First-principles data

compound  case  method  remark  electron barrier (interface that the polarization points away from) [eV]  electron barrier (interface that the polarization points toward) [eV]  hole barrier (interface that the polarization points away from) [eV]  hole barrier (interface that the polarization points toward) [eV]
orthorhombic (Pca2_1) ZrO₂(001) ferroelectric capacitor with Ti-terminated TiN(111) electrodes at zero bias  8 cation planes thick, rock-salt TiN strained to fit the film, abrupt single-domain model, polarization counted from cubic fluorite, with 1/2 F added for each outermost cation at its top interface, polarized toward the top interface  RPBE on r2SCAN+rVV10 geometries  the same calculation in HSE06 missed its lab check  0.75  0.74  3.22  3.23